DFT results

1. monoclinic Pd4Mg7Ca3 (space group C2/m): r²SCAN small-sphere absorption in water over the 400–700 nm range 33 μm²/μm³, small-sphere absorption in water over the 700–1350 nm range 2.9 μm²/μm³